Calculated properties

With DFT-r2SCAN, we obtain for the junction of face-centered cubic rhodium (111) with RhAl(110) in the CsCl structure (bottom-up, matched 10:5 in-plane cells, ≤ 2.4% lattice strain, aligned close-packed directions) (remark: an idealized interface) a vertical spacing between the top Rh plane and the bottom RhAl plane of 2.22 angstrom, a nearest-neighbour Rh–Al distance from the lower Rh to the upper RhAl of 2.50 angstrom and a shortest Rh-Rh distance (between the lower Rh and the upper RhAl) of 2.66 Å.
Calculations on the fcc Rh(111) / CsCl-type RuAl(110) junction (listed from the bottom up, matched at 10:5 surface cells, strained by up to 2.5%, close-packed rows parallel) with DFT-r2SCAN (remark: an idealized interface) yield a vertical spacing between the top Rh plane and the bottom RuAl plane of 2.19 angstrom, a nearest-neighbour Rh–Al distance from the lower Rh to the upper RuAl of 2.54 angstrom and a nearest-neighbour Rh–Ru distance from the lower Rh to the upper RuAl of 2.54 angstrom.
With DFT-r2SCAN, we obtain for the C49 ZrSi2(001) / 4 atomic planes of hcp Ru(0001) / C49 ZrSi2(001) junction (bottom-to-top order, 4:17:4 commensurate interface supercell (surface cells per layer), max. strain 2.5%, layer-to-layer twist of close-packed rows 10°, then 10°) (remark: an idealized interface) an interlayer spacing (between the lower ZrSi2 and the Ru) of 2.06 Å, a minimum Si–Ru separation between the underlying ZrSi2 and the Ru film of 2.31 angstrom and a minimum Zr–Ru separation between the underlying ZrSi2 and the Ru film of 2.51 angstrom.
Calculations on the CsCl-type RuSi(110) / Ta-terminated rock-salt TaN(111) (7 atomic planes) / CsCl-type RuSi(110) junction (bottom-to-top order, 8:11:8 commensurate interface supercell (surface cells per layer), max. strain 3.6%, layer-to-layer twist of close-packed rows 8°, then 8°) with DFT-r2SCAN (remark: an idealized interface) yield an interfacial separation between TaN and the underlying RuSi of 2.29 angstrom, a nearest-neighbour Si–N spacing (minimum) between the underlying RuSi and the TaN of 3.44 angstrom, a nearest-neighbour Si–Ta spacing (minimum) between the underlying RuSi and the TaN of 2.46 angstrom, a nearest-neighbour Ru–N spacing (minimum) between the underlying RuSi and the TaN of 3.64 angstrom and a nearest-neighbour Ru–Ta spacing (minimum) between the underlying RuSi and the TaN of 2.51 angstrom.